| Compound | Space group | Method | Volume [Å3/atom] |
|---|---|---|---|
| Mg2 Ru2 Ti1 | I4/mmm, No. 139 | r²SCAN | 16.0 |